DFT results

We ran DFT-PBE on CsKH6SnO6 (R3) (+3% biaxial strain in the (0001) plane) and found that its computed E_g^dir is 3.419 eV.
We ran HSE03 on PbSnHfTiO6 (F-43m, No. 216) (remark: doubtful: the step to a band edge, which was taken from another method's bands, may not hold here) and found that its computed bandgap energy is 3.22 eV.
When ordered Ti0.5Zr0.5N (P-6m2, No. 187) (same cell size and shape as HfZrN2) is calculated with WC, the computed bandgap energy is 0.00 eV.
We ran DFT (LDA) on VFeCoGe (F-43m, No. 216) (ε_[111] = -0.75%, uniaxial) and found that its electronic DOS in a window of about ±0.2 eV centered on the Fermi energy is 0.533 states/eV per atom, its mean Fermi speed is 1.924 10⁵ m/s, its spin polarisation in the vicinity of the Fermi level is 75.73 % and its maximum local spin moment is 1.026 μ_B.
When CaFeSi2O6 hedenbergite (ε_[001] = -2.25%, uniaxial) is calculated with WC, the magnetic moment per atom is 0.40 μB/atom.
We ran non-SCC DFTB (tight binding) on SiO2 (P6222) and found that its frequency of the lowest Γ-point optical mode (negative values denote imaginary frequencies) is -52.47 cm⁻¹.
When Ag6InSn (P4/mmm, No. 123) is calculated with SevenNet-0 (machine-learned potential), the B_0 is 74 GPa.
We ran DFT-r2SCAN on ordered In0.25Sc0.25Al0.5N (Cm, No. 8) and found that its computed bandgap energy is 2.56 eV.